DFT results

According to DFT-r2SCAN, monoclinic ordered In$_{0.5}$Ga$_{1.5}$O$_3$ (40-1) (No. 8) has a surface energy per unit area of 1.0 J m-2.